First-principles data

NiAg2Si in I4/mmm by HSE06 → elastic constant C44 38.66 GPa
Ba2HfSe4 in I4/mmm, +0.5% biaxial strain in the (001) plane by PBEsol+D3(BJ) → calculated band gap 0.3 eV
PtPd2Cd in P4/mmm by PBEsol → density of states within about 0.2 eV of the Fermi energy 0.887 states/eV per atom, Hill-averaged shear modulus G_H 46.87 GPa, E_VRH 129.7 GPa, elastic constant C11 226.0 GPa, elastic constant C12 156.3 GPa, elastic constant C13 174.4 GPa
L10 AuCu in P4/mmm by rMS-RPBEl → density of states within about 0.2 eV of the Fermi energy 0.279 states/eV per atom, ⟨v_F⟩ 9.568 10⁵ m/s
Ta8CuRuRh2 in I4/mmm by PBEsol (remark: without LO-TO splitting) → highest phonon wavenumber at q = 0 (without LO–TO splitting) 194 cm^-1
Ti2Pt2InSb in I-42d by GW (G₀W₀@PBE) → calculated band gap 1.0 eV
V2Pd in Fmmm by HSE06 → calculated band gap 0.0 eV
Ni2ZnGe in P4/mmm by PBEsol (remark: without LO-TO splitting) → highest phonon wavenumber at q = 0 (without LO–TO splitting) 254 cm^-1
ordered Ga0.75Al0.25P in R3m, -1.6% uniaxial strain along [0001] by HSE06 → calculated band gap 2.1 eV
Sr2Sb2O2S3 in C2/m by r²SCAN+rVV10 → atomic volume 22 Å3/atom
ordered Cd0.75Zn0.25Se in R3m, at 3 GPa by HSE06 → calculated direct gap E_g,dir 1.672 eV
Zn4Se3SF4 in P1 by r²SCAN+D3(BJ) (remark: doubtful: it includes the strain energy of another functional's geometry) → formation energy referenced to the C2 phases of ZnSeF and ZnSF 1.827 meV atom⁻¹
ordered La2Si0.5Ge0.5S in I-4m2 by PET-OMat-S (machine-learned potential) → ΔH_f -1.5 eV/atom
SrNiSeO6 in P312, at 4 GPa by r2SCAN → atomic volume 12 Å3/atom
Tl2PbGeBr6 in R3 by SevenNet-l3i5 (machine-learned potential) (remark: without LO-TO splitting) → highest phonon wavenumber at q = 0 (without LO–TO splitting) 187 cm^-1
NaCa2AgBr6 in R3 by PBEsol → direction-averaged optical dielectric constant 3.535, static refractive index n(0) averaged over directions 1.880, birefringence (n_e − n_o) -0.001
MgCu5 in Cmmm, on the lattice of MgNi5 by r2SCAN → min. optical phonon freq. at Γ (imag. as negative) 172.0 cm^-1
SrIrNi in Imma by r2SCAN → density of states within about 0.2 eV of the Fermi energy 0.682 states/eV per atom
FePd in I41/amd, +0.5% biaxial strain in the (001) plane by PET-OMat-S (machine-learned potential) → min. optical phonon freq. at Γ (imag. as negative) 152.8 cm^-1
Ba2SrWO6 in C2/m by r²SCAN+D3(BJ)-ATM → direction-averaged optical dielectric constant 4.103, static refractive index n(0) averaged over directions 2.026
TiMoAlN in P-6m2 by r2SCAN → atomic volume 13 Å3/atom
ordered Cd0.5Hg0.5Se0.75Te0.25 in Pm by B3PW91 (remark: doubtful: the run may have ended in a false, metastable or unconverged electronic or spin state) → calculated band gap 0.4 eV
ZrAg5 in P-62m by r²SCAN+SOC → density of states within about 0.2 eV of the Fermi energy 0.628 states/eV per atom
HgZn3SeTe3 in Pmm2 by LDA → conduction-band effective mass 0.05 mₑ
NaLuP2O6 in R3 by r²SCAN+D3(BJ)-ATM → calculated band gap 1.8 eV
Be2PN3 in Cmc21 by LDA → m_h* (harmonic average over directions) 0.931 mₑ
ordered BaSe0.25Te0.75 in Pmmm, -1.6% biaxial strain in the (001) plane by SevenNet-l3i5 (machine-learned potential) → atomic volume 42 Å3/atom
CoTe5 in P2/m, at 1 GPa by HSE06 (remark: doubtful) → atomic volume 28 Å3/atom
titanite-type CaGe2O5 in C2/c by r2SCAN → calculated direct gap E_g,dir 3.492 eV
ordered Hf0.2Zr0.8S0.6Se1.4 in P3m1 by r²SCAN+rVV10 → calculated band gap 0.6 eV
Ca2IrB in R3m by r2SCAN → density of states within about 0.2 eV of the Fermi energy 0.540 states/eV per atom, free-carrier plasma energy averaged over all directions 4.019 eV, basal-plane Drude plasma energy ħω_p 4.604 eV, Drude plasma energy ħω_p along the c axis 2.461 eV, ρ × λ (directional average) 16.46 10⁻¹⁶ Ω m², basal-plane ρλ 12.95 10⁻¹⁶ Ω m²
Sr2FeNbO6 (strontium iron niobate) in Fm-3m by HSE06 (remark: not the ground state) → calculated band gap 2.7 eV; vs experiment: band gap = 2.06 eV (cubic double perovskite)